Computed values

## Si(100)-(2×1) passivated with one H per dimer atom, in which 3.4 H/nm² have been swapped for Cl, removal of one surface atom as SiCl(g), 1.18 nm² slab cell
r²SCAN+rVV10 results
remark: not checked against measurements; an upper bound
lowest-energy removal cost among the sites examined, any ligands taken off the surface: 6.30 eV

## initially bare AlN(10-10), after adsorbing 3.2 HF per nm², removal of one surface atom as NH3(g), 0.93 nm² cell
r²SCAN+rVV10 results
remark: not checked against measurements; an upper bound
lowest-energy removal cost among the sites examined, any ligands taken off the surface: 6.42 eV

## bare Al(110), removal of one surface atom as Al(g), 0.90 nm² cell
RPBE//r²SCAN+rVV10 results
remark: not checked against measurements; an upper bound
lowest-energy removal cost among the sites examined, any ligands taken off the surface: 3.27 eV

## Si0.5Ge0.5(100)-(2×1), initially with one H on each dimer atom, in which 4.9 H per nm² have been swapped for Cl, removal of one surface atom as GeCl4(g), 1.23 nm² slab cell
rev-vdW-DF2//r²SCAN+rVV10 results
remark: not checked against measurements; an upper bound; one random arrangement of the alloy
lowest-energy removal cost among the sites examined, any ligands taken off the surface: 6.33 eV